DFT-r2SCAN predicts that Ba₄HgCdAs₄ [Cm, No. 8] has an electron mass in the lightest direction of 0.13 mₑ, an electron mass in the heaviest direction of 0.24 mₑ, a density-of-states mass of the electrons of 0.17 mₑ, an electrons' distance to the next band at their edge of 1.13 eV, an electrons' least distance to the next band, among the states near their edge of 1.01 eV and a hole mass in the lightest direction of 0.22 mₑ.